First-principles data

Compound; Space group; System; Method; Result
θ-Al2O3; C2/m; (100) surface, 11.6 Å film; DFT-PBE; "average nearest-neighbor distance ⟨d_NN⟩ 1.800 Å; geometric slab thickness excluding atomic radii 9.708 Å; smallest interatomic separation 1.763 Å"
ThSb(001) surface; Fm-3m; 9.4 Å thick film; DFT-r2SCAN; surface energy per unit area 0.67 J m⁻²
La2Pd4CdPb(10-10) surface; P-3m1; 8.1 Å thick film; revPBE; workfunction 3.17 eV
SnSi2(100) surface; I4_1/amd; 4.1 Å slab, dangling bonds saturated with H; WC; electron affinity 3.47 eV